crystal; space group; functional; remark; net moment [μB/atom]
ordered Hf0.5Zr0.5N; R-3m, #166; PBEsol; -; 0.00
wurtzite-derived zinc antimony nitride; Cmc21, #36; HSE06+D3; -; 0.00
In11RhMo12O48; Cmmm, #65; r2SCAN+U; the magnetic order is undecided; 0.00
Sc4GeSe3; R-3m, #166; r2SCAN+rVV10; -; 0.00